Computed values

With r2SCAN meta-GGA, we obtain for the (112) ZrCoSi surface (Pnma, #62) a work function of 4.05 eV.
With r2SCAN meta-GGA, we obtain for interstitial hydrogen (H_i) in LaPrNi8Ru2 (Pmma, #51) (remark: 4f moments left out) a binding energy of a single interstitial H atom of 0.13 eV, a ΔV on adding one H atom of 0.3 Å³ and a change in total magnetic moment of the cell on adding one H atom of -1.5 μB.
With r2SCAN meta-GGA, we obtain for BaTa2O3(PO4)2 (R-3m, #166) an atomic volume of 14.7 A^3/atom.
Calculations on TiVO3 (R-3, #148) with r2SCAN meta-GGA yield a net magnetization of 0.00 Bohr magnetons per atom.